Computed values

With OFR2, we obtain for InPt₆Cr (space group P4/mmm, #123) (remark: doubtful: it includes the strain energy of another functional's geometry) an E_form of -0.3 eV per atom.

Calculations on AlRh₂Mn₂Ti₂Ge (space group P4̄m2, #115) with PBEsol yield a volume of 13 Å³/atom.